crystal & system & method & remark & result \\
\hline
hydrogenated amorphous silicon carbide (SiC:H) with 42% H (modelled as Si40C44H60) & reaction Si-C + HBr → Si-Br + H-C of one molecule with one Si-C bond, at one 1.92 Å bond picked as typical, with the attacked Si bonded to 4 C, and the leaving C to 2 H and 2 Si at angles of 103°, 109° and 120° to the bond & r2SCAN on r2SCAN+rVV10 geometries & barely checked against measurements; the glass is a bond-switching model; other bonds change too; probably about 0.2 eV too low, to judge by coupled cluster on molecules; the highest of 2 saddles; a higher saddle may lie on the way & relative TS energy ΔETS (w.r.t. the gas-phase reactant and guest-free glass) 3.80 eV; energy barrier relative to the most stable pre-reaction complex at the bond 0.31 eV \\
bare (110) face of rutile SnO2 & reaction Hf(NMe2)4 → Hf(NMe2)3* + NMe2* (dissociative adsorption), slab model with a 1.29 nm² lateral cell & rev-vdW-DF2//r2SCAN+rVV10 & r2SCAN+rVV10 missed its lab check on barriers; a higher saddle may lie on the way; charge probably enters the slab's conduction band, so it's sensitive to the k-mesh and method; its electronic state is in doubt; sensitive to the slab's thickness; the saddle covers only a later part of the step & apparent barrier referenced to separated reactants -3.34 eV \\
Hf2Si2O5N2 in the amorphous state & reaction Si-O + HCl → Si-Cl + H-O of one molecule with one Si-O bond, for one 1.61 Å Si–O bond selected for low transition-state energy, attacked Si coordinated by 3 O and 1 N, leaving O by 2 Si, Si–O–Si angle 176° & PBE0-D3(BJ) on r2SCAN+rVV10 geometries & barely checked against measurements; a learned potential made the glass; probably about 0.2 eV too low, to judge by coupled cluster on molecules; the search is unsure in glasses with a metal; the attacked bond doesn't fully break; a higher saddle may lie on the way & relative TS energy ΔETS (w.r.t. the gas-phase reactant and guest-free glass) 0.92 eV \\
La2Si2O7 in the amorphous state & reaction Si-O + HBr → Si-Br + H-O of one molecule with one Si-O bond, minimum over the sampled bonds of this type & rev-vdW-DF2 on r2SCAN+rVV10 geometries & barely checked against measurements; a learned potential made the glass; probably about 0.2 eV too low, to judge by coupled cluster on molecules; the search is unsure in glasses with a metal; the molecule may have easier ways to react & relative TS energy ΔETS (w.r.t. the gas-phase reactant and guest-free glass) 1.26 eV \\
normal-density SiO2 continuous random network generated by bond switching & reaction Si-O + HBr → Si-Br + H-O of one molecule with one Si-O bond, scission of a representative 1.6 Å bond, with 4 O around the attacked silicon and 2 Si subtending 147° at the leaving oxygen & PBE0-D3(BJ) on r2SCAN+rVV10 geometries & barely checked against measurements; the glass is a bond-switching model; probably about 0.2 eV too low, to judge by coupled cluster on molecules; the highest of 3 saddles; the attacked bond doesn't fully break; a higher saddle may lie on the way & relative TS energy ΔETS (w.r.t. the gas-phase reactant and guest-free glass) 1.98 eV; energy barrier relative to the most stable pre-reaction complex at the bond 1.99 eV \\
clean Si(001)-2×1 & reaction B2H6(g) → BH3* + BH3* (dissociative adsorption; the two halves go to opposite ends of two neighbouring dimers) at whichever two nearby dimer atoms give the lowest path (bare Si and bare Si), 2.36 nm² cell & HSE06-D3(BJ)//r2SCAN+rVV10 & r2SCAN+rVV10 missed its lab check on barriers & apparent barrier referenced to separated reactants -0.31 eV \\
borophosphosilicate glass with three B and two P to 14 Si (modelled as Si28B6P4O75) & reaction Si-O + HBr → Si-Br + H-O of one molecule with one Si-O bond, at one 1.62 Å bond picked as typical, with the attacked Si bonded to 4 O, and the leaving O to 2 Si at an angle of 142° to the bond & rev-vdW-DF2 on r2SCAN+rVV10 geometries & barely checked against measurements; the glass is a bond-switching model; probably about 0.2 eV too low, to judge by coupled cluster on molecules; the attacked bond doesn't fully break & relative TS energy ΔETS (w.r.t. the gas-phase reactant and guest-free glass) 1.67 eV; energy barrier relative to the most stable pre-reaction complex at the bond 2.12 eV \\
MgSiO3 in the amorphous state & reaction Mg-O + H2 → Mg-H + H-O of one molecule with one Mg-O bond, one representative scissile bond (1.99 Å), attacked Mg centre bound to 5 O, leaving-group O bound to 1 Si and 2 Mg at 121° and 145° to the scissile bond & r2SCAN on r2SCAN+rVV10 geometries & barely checked against measurements; a learned potential made the glass; other bonds change too; probably about 0.2 eV too low, to judge by coupled cluster on molecules; the search is unsure in glasses with a metal; the attacked bond doesn't fully break; a higher saddle may lie on the way & relative TS energy ΔETS (w.r.t. the gas-phase reactant and guest-free glass) 2.13 eV; energy barrier relative to the most stable pre-reaction complex at the bond 1.81 eV \\
amorphous SiO2 with one OH group to six Si (modelled as Si36O75H6) & reaction Si-OH + CH3OH → Si-OCH3 + H2O of one molecule with one Si-OH bond, at one 1.61 Å bond picked for a low transition state, with the attacked Si bonded to 4 O, and the leaving O to 1 H and 1 Si at an angle of 120° to the bond & r2SCAN+rVV10 & barely checked against measurements; the glass is a bond-switching model; probably about 0.2 eV too low, to judge by coupled cluster on molecules & relative TS energy ΔETS (w.r.t. the gas-phase reactant and guest-free glass) 0.43 eV; energy barrier relative to the most stable pre-reaction complex at the bond 0.92 eV \\
GeS2 in the amorphous state & reaction S-S + HCl → S-Cl + H-S of one molecule with one S-S bond, minimum over the sampled bonds of this type & r2SCAN on r2SCAN+rVV10 geometries & barely checked against measurements; a learned potential made the glass; probably about 0.2 eV too low, to judge by coupled cluster on molecules; the molecule may have easier ways to react; a higher saddle may lie on the way & relative TS energy ΔETS (w.r.t. the gas-phase reactant and guest-free glass) 1.34 eV \\